Formula	Symmetry	Case	Functional	Result
tantalum molybdenum selenide (TaMoSe4)	Cm	2D sheet, 1-layer slab	r2SCAN	work function 5.6 eV
MgZn2O3	P3m1	In substituting for Mg (site 1 of 2), 1 in 6	PET-OMat-S (machine-learned potential)	energy of substitution 3.5 eV